- film of Pd$_3$Pb on InAlAs$_2$ (001): r2SCAN with HSE06 band edges (remark: this method failed its lab check) barrier height Φ$_{Bn}$ 0.61 eV, barrier height Φ$_{Bp}$ 0.75 eV